Calculated properties

Task: estimate the hybrid DFT (HSE06) result for MgRuBr4 (Fdd2).
Answer: computed smallest valence-to-conduction band separation at the same k-point 2.35 eV

Task: estimate the r2SCANh result for Li<sub>4</sub>CuAlSe<sub>4</sub> (lithium copper aluminum selenide) (No. 111).
Answer: computed smallest valence-to-conduction band separation at the same k-point 2.82 eV and density 3.69 g/cm^3